Computed values

* adsorbed CH₃NH₂ on Si-terminated CoSi₂(111): rev-vdW-DF2 shortest N–Si bond length between adsorbate and surface 1.98 Å, internal C-H bond length of the adsorbate 1.10 Å, internal C-N bond length of the adsorbate 1.49 Å, internal N-H bond length of the adsorbate 1.03 Å